Task: estimate the HSE03 result for Pb4SSeTe2 in P2/m.
Answer: calculated Eg 0.92 eV

Q: What does r²SCAN give for SnSrHf2O6 in Amm2?
A: The calculated Eg is 3.83 eV.

Q: What does HSE06@PBE give for TaNbO5 in Pm?
A: The calculated Eg is 3.68 eV.

Q: What does optB88-vdW give for Ni3Au3Al2 in R3m (at p = 20 GPa)?
A: The calculated Eg is 0.00 eV.

Q: What does HSE06@PBE give for GaAl2P3 in Cmc2_1 (ordering with Cmc21 symmetry, 44% of pairs unlike)?
A: The calculated Eg is 2.49 eV.

Q: What does PBE0@PBE give for SnGe2Se3 in C2/m (at p = 6 GPa) (remark: doubtful: the gap is so narrow that the bands may be crossed or inverted)?
A: The calculated Eg is 0.12 eV.

Q: What does HSE06@PBE give for W2Mo2SSe7 in Pm (biaxial ε∥ = +1.5%, (001) plane)?
A: The calculated Eg is 1.32 eV.

Task: estimate the LAK result for Ga2AlN2Sb in P3m1.
Answer: calculated Eg 0.00 eV